At the LDA level, titanium monosulphide (P6̄m2) (+2.25% shear strain between [1-100] and [0001]) (remark: without LO-TO splitting) shows an ω_max(Γ) of 405 cm-1.